## BiAu₂Mg [P4/mmm], neutral Mg_{Au}, supercell size: 32 atoms, reference: pure elements
DFT (r2SCAN) results
energy of formation: -0.02 eV

## ordered Hf₁.₅Zr₀.₅CN [P4mm], neutral V_{Hf} (site 1 of 3), supercell size: 32 atoms, reference: pure elements
DFT-PBEsol results
remark: doubtful
energy of formation: 7.55 eV

## La2ZrRh4Sb3 [P-4m2], neutral Rh vacancy (site 1 of 3), 30-atom cell, from the pure elements
DFT-PBEsol results
energy of formation: 0.92 eV

## YAlO2S [P4mm], neutral O vacancy, 40-atom cell, from the pure elements
DFT (r2SCAN) results
energy of formation: 6.58 eV

## ordered In₀.₈₇₅Ga₀.₁₂₅Se [P3m1], neutral V_{Se} (site 8 of 8), supercell size: 48 atoms, reference: pure elements
r²SCAN+rVV10 results
remark: doubtful: it includes the strain energy of another functional's geometry
energy of formation: 2.58 eV

## Hg7Se2Te5 [Cm], neutral Se vacancy (site 1 of 2), 42-atom cell, from the pure elements
MACE-MPA-0+D3(BJ) (machine-learned potential) results
energy of formation: 1.07 eV

## RuAgO4 [C2/c], neutral O vacancy (site 2 of 2), 24-atom cell, from the pure elements
hybrid DFT (HSE06) results
remark: doubtful: it includes the strain energy of another functional's geometry
energy of formation: 1.05 eV

## Zr₃GeSi [C2/m], neutral V_{Zr} (next to 4 Ge and 2 Si), supercell size: 30 atoms, reference: pure elements
rev-vdW-DF2 results
remark: doubtful: it includes the strain energy of another functional's geometry
energy of formation: 3.80 eV

## Sc10Ga3Bi3 [P-62m], neutral Sc-on-Bi antisite, 32-atom cell, from the pure elements
SOGGA results
remark: doubtful: it includes the strain energy of another functional's geometry
energy of formation: 3.05 eV

## InCaGe [P6₃/mmc], neutral V_{Ca} (next to 6 Ge), supercell size: 36 atoms, reference: pure elements
DFT (r2SCAN) results
energy of formation: 2.59 eV

## ordered ZnS₀.₅Se₀.₃₇₅Te₀.₁₂₅ [Pmm2], neutral V_{Zn} (site 5 of 5), supercell size: 32 atoms, reference: pure elements
DFT (LDA) results
remark: doubtful: it includes the strain energy of another functional's geometry
energy of formation: 3.60 eV

## shandite Sn₂Co₃Se₂, neutral V_{Co}, supercell size: 28 atoms, reference: pure elements
MACE-MPA-0 (machine-learned potential) results
energy of formation: -0.14 eV

## Sn₂Mn₂Ba [I4/mmm], neutral V_{Ba}, supercell size: 25 atoms, reference: pure elements
DFT (LDA) results
remark: doubtful: it includes the strain energy of another functional's geometry
energy of formation: 4.02 eV

## AlGaNP [Pmn2₁], neutral Nᵢ, supercell size: 32 atoms, reference: pure elements
DFT (LDA) results
remark: doubtful: it includes the strain energy of another functional's geometry
energy of formation: 0.18 eV

## MgZn7O8 [C2], neutral Zn vacancy (site 1 of 4), 32-atom cell, from the pure elements
DFT (r2SCAN) results
energy of formation: 6.24 eV

## NiPt₉Ta₂ [P4/mmm], neutral V_{Pt} (site 4 of 4), supercell size: 24 atoms, reference: pure elements
DFT (r2SCAN) results
energy of formation: 1.76 eV

## Mo₃Ta [P4/mmm], neutral V_{Mo} (next to 4 Mo and 4 Ta), supercell of 32 atoms, under tantalum-rich conditions
DFT-PBEsol results
energy of formation: 3.57 eV

## ordered Cd₀.₈₇₅Zn₀.₁₂₅S₀.₆₂₅Se₀.₃₇₅ [P3m1], neutral S_{Se} (site 3 of 3), supercell size: 48 atoms, reference: pure elements
AM05 results
remark: doubtful: it includes the strain energy of another functional's geometry
energy of formation: -0.31 eV

## CuIr₄Y₂P₃ [P4̄m2], neutral V_{Cu}, supercell size: 40 atoms, reference: pure elements
DFT (r2SCAN) results
energy of formation: -0.47 eV

## SnHgSrBa [F4̄3m], neutral Ba_{Hg}, supercell size: 32 atoms, reference: pure elements
r²SCAN+rVV10 results
energy of formation: 1.16 eV

## PbNaCsF₆ [P312], neutral Fᵢ, supercell size: 27 atoms, reference: pure elements
hybrid DFT (HSE06) results
energy of formation: 0.70 eV

## ordered ZnSe₀.₅Te₀.₅ [P3m1], neutral V_{Zn} (site 6 of 8), supercell size: 48 atoms, reference: pure elements
DFT (LDA) results
remark: doubtful: it includes the strain energy of another functional's geometry
energy of formation: 2.07 eV

## Ni₂H [P3̄m1], neutral V_{H}, supercell of 27 atoms, under nickel-rich conditions
hybrid DFT (HSE06) results
remark: doubtful: it includes the strain energy of another functional's geometry
energy of formation: -2.13 eV

## In₄Ag₂PdLa [R3̄m], neutral V_{Pd}, supercell size: 32 atoms, reference: pure elements
r²SCAN+D3(BJ)-ATM results
energy of formation: 1.19 eV